Computed values

Sb replacing As in Sc4AsTe3 [Cmmm] (1 in 4) was studied in optPBE-vdW, where its density of states within about 0.4 eV of the Fermi level equals 0.664 states/eV per atom.
Within HSE06 hybrid DFT, Ag replacing Mg in Mg4LaY [F-43m] (1 in 32) is found to have a substitution energy of -0.32 eV.
Within DFT-LDA, Nb5Cu4Si4 [I4/m] is found to have a density of states within about 0.4 eV of the Fermi level of 0.345 states/eV per atom.
Within r2SCAN+D3(BJ)-ATM, a neutral native Se interstitial in Mo2Re2S7Se [Pm] (24-atom cell, from the pure elements) (remark: doubtful: the cells may differ in a second way, such as a distortion that only some of them made, so their differences needn't come from the stated change) is found to have a formation energy of 2.74 eV.
Neutral antisite Si on the B sublattice in YFe2BSi [I4mm] (25-atom cell) was studied in r2SCAN meta-GGA, where its density of states within about 0.4 eV of the Fermi level equals 0.503 states/eV per atom, its spin polarisation near the Fermi level equals 11.88 %, its net spin moment of the cell equals 20.47 μB and its largest spin moment on one atom equals 2.201 μB.
A (110) slab of Ti3Ir2Pd [P4/mmm] (8.1 Å film) was studied in HSE06 hybrid DFT, where its density of states within about 0.2 eV of the Fermi level equals 0.526 states/eV per atom.
Within vdW-DF, In replacing Ge in SrSnGeO5 [C2/c] (1 in 4) (remark: doubtful: it includes the strain energy of another functional's geometry) is found to have a substitution energy of 2.51 eV.
Within r2SCAN+D4, a neutral Mg vacancy in Ca2Mg3Ga [R-3m] (24-atom cell, from the pure elements) (remark: doubtful: it includes the strain energy of another functional's geometry) is found to have a formation energy of 0.97 eV.
Fe6Ga2B [P-62m] was studied in DFT-LDA, where its net magnetic moment equals 1.25 μB/atom.
The (100) surface of LaRhAgGa2 [P4/nmm] (6.5 Å film) was studied in DFT (PBEsol), where its work function equals 3.75 eV.
Within DFT (PBEsol), a (100) slab of V8Mo [I4/mmm] (17.9 Å film) is found to have a calculated band gap of 0.00 eV.
Within r2SCAN+D3(BJ)-ATM, a (11-20) slab of Ti4GaC2Se [P-6m2] (6.3 Å film) is found to have a surface energy of 2.38 J/m2.
Within HSE06 hybrid DFT, a (111) slab of Na2PdH6 [Fm-3m] (16.7 Å film) is found to have a surface energy of 0.17 J/m2.
Within DFT (PBEsol), Sr5Pt2Sn [I4/mcm] is found to have a formation energy of -0.69 eV/atom.
Within r2SCAN meta-GGA, a (100) slab of NaO2Cl [C2/c] (14.5 Å film) is found to have a calculated band gap of 3.05 eV.
Within DFT (PBEsol), Fe6GeGa [P-6m2] is found to have a net magnetic moment of 1.57 μB/atom.
Within r2SCAN+D3(BJ), Sr2Cu7AgAs4 [C2/m] (close pair) is found to have a density of states within about 0.4 eV of the Fermi level of 0.218 states/eV per atom and an interaction energy of the pair (negative for attraction) of 0.017 eV.
Within SevenNet-l3i5 (machine-learned potential), HgAlBSnO6 [R3] is found to have a highest zone-centre vibration of the computed cell of 1081 cm⁻¹.
Within r2SCAN meta-GGA, neutral antisite Ni on the Cu sublattice (next to 8 Cu and 2 Ni) in LaNiCu11 [P-1] (26-atom cell) is found to have a density of states within about 0.4 eV of the Fermi level of 0.413 states/eV per atom.
A (100) slab of Cu2GeSe2Te [Imm2] (8.1 Å film) was studied in r2SCAN meta-GGA, where its ionization energy equals 4.98 eV.
Within PET-MAD-S 1.6 (machine-learned potential), Sn4Si2Ge5N [Cm] (close pair) (remark: doubtful: the cells may differ in a second way, such as a distortion that only some of them made, so their differences needn't come from the stated change) is found to have an interaction energy of the pair (negative for attraction) of -1.307 eV.
CsTl4I5 [Immm] was studied in DFT (PBEsol), where its elastic Debye temperature equals 93.85 K.
Within r2SCAN+D4, ordered In0.5Ga0.5O [R-3m] is found to have a volume of 12.5 Å³/atom.
Within HSE06 hybrid DFT, a neutral F vacancy in Sr2Cu2SSeF2 [P4mm] (32-atom cell) is found to have a calculated widest gap near the Fermi level of 1.048 eV, a calculated gap between filled and empty levels of 0.733 eV, a net spin moment of the cell of 1 μB and a largest spin moment on one atom of 0.033 μB.
Si substituting for N in Rb2TeN2 [C2/c] (1 in 12) was studied in HSE06 hybrid DFT (remark: doubtful), where its calculated widest gap near the Fermi level equals 1.299 eV.
Within r2SCAN meta-GGA, Li substituting for Na in NaLaTl2I6 [R3] (1 in 4) is found to have a lattice constant a of 8.509 Å, a lattice constant c of 21.58 Å, a mean distance from the doped site to its 6 nearest neighbours of 3.109 Å and a change in volume per atom of -1.494 %.
Within DFT (PBEsol), the (100) surface of Pt5NiGeSi2 [I-4m2] (3.9 Å film) is found to have a work function of 4.99 eV.
Within DFT (PBEsol), a (0001) slab of Ti2W3 [R-3m] (13.7 Å film) is found to have a work function of 3.52 eV.
Within DFT (PBEsol), Ga replacing In in La4InTe3 [I4/mmm] (1 in 4) is found to have a substitution energy of -0.21 eV.
A (010) slab of Ba2MgAl2As4 [C2/m] (8.1 Å film) was studied in HSE06 hybrid DFT, where its electron affinity equals 2.95 eV.
Within r2SCAN meta-GGA, a (11-20) slab of SrYAu2Zn2 [P-3m1] (4.5 Å film) is found to have a mean distance to the nearest neighbour of 2.787 Å, a distance between the film's outermost nuclei of 2.884 Å and a shortest distance between two atoms of 2.657 Å.
Ba2SrInO [P4/mmm] was studied in MVS, where its density of states within about 0.4 eV of the Fermi level equals 0.517 states/eV per atom.